Simulation summary

We ran r²SCAN on Pd6As2Se11 (space group #1) and found that its formation energy is -0.3 eV per atom.
When AuCN (space group #183) is calculated with r²SCAN, the formation energy is 0.4 eV per atom.
When LiBO2 (space group P21/c) is calculated with GGA-PBE, the formation energy is -2.4 eV per atom. In the lab, it shows a formation enthalpy of -1032.2 kJ/mol, or -2.6745 eV/atom (298.15 K).
We ran r²SCAN on NaSnAs (space group P63mc) and found that its formation energy is -0.4 eV per atom.
We ran HSEsol on Ba2SiSe4 (space group Pnma) and found that its formation energy is -1.6 eV per atom.
When NaB2AsO6 (space group #1) is calculated with r²SCAN, the formation energy is -2.1 eV per atom.
We ran GGA-PBE on CoMnAsO6 (space group #102) and found that its formation energy is -1.3 eV per atom.
When the sodium lithium antimonide Na2LiSb (space group #194) is calculated with r²SCANh, the formation energy is -0.7 eV per atom.
When Li2Mn3Te4 (space group P-3m1) is calculated with r²SCAN+rVV10, the formation energy is -0.7 eV per atom.
When BCN (space group #160) is calculated with GGA-PBE, the formation energy is -0.7 eV per atom.
We ran r²SCAN+rVV10 on La2GeI2 (space group #194) and found that its formation energy is -1.4 eV per atom.
We ran r²SCAN+rVV10 on CuHg2AsSe4 (space group Cm) and found that its formation energy is -0.1 eV per atom.